First-principles data

N12 predicts that tetragonal AsCoV [P4/nmm] has a cell volume per atom of 12.5 Å³/atom.
GGA-PBEsol predicts that cubic MoNbPdZr [F-43m] has a cell volume per atom of 17.0 Å³/atom.
PET-MAD-S 1.6 (machine-learned potential) gives monoclinic Br4InNaTl2 [P2/m] a cell volume per atom of 34.3 Å³/atom.
GGA-PBEsol predicts that trigonal CdPb2STe2 [P-3m1] has a cell volume per atom of 28.5 Å³/atom.
MACE-MPA-0+D3(BJ) (machine-learned potential) gives trigonal ILaPt [P-3m1] (+2.25% (0001) biaxial strain) a cell volume per atom of 32.7 Å³/atom.
r²SCAN gives tetragonal AuV [P4/nmm] a cell volume per atom of 15.5 Å³/atom.
GGA-PBEsol predicts that hexagonal Ba2PbSiZn2 [P-6m2] has a cell volume per atom of 28.9 Å³/atom.
BEEF-vdW predicts that tetragonal Au2Pd2Zn [I4/mmm] has a cell volume per atom of 16.5 Å³/atom.
r²SCAN predicts that Ru2Al3 [I4/mmm] has a cell volume per atom of 13.5 Å³/atom.
DFT-LDA predicts that trigonal OSnTi [P3m1] has a cell volume per atom of 17.8 Å³/atom.
rSCAN gives orthorhombic AlAsB2P2 [Imm2] a cell volume per atom of 15.0 Å³/atom.
PET-MAD-S 1.6 (machine-learned potential) gives monoclinic ordered Sc0.75Al0.25N [C2/m] a cell volume per atom of 10.6 Å³/atom.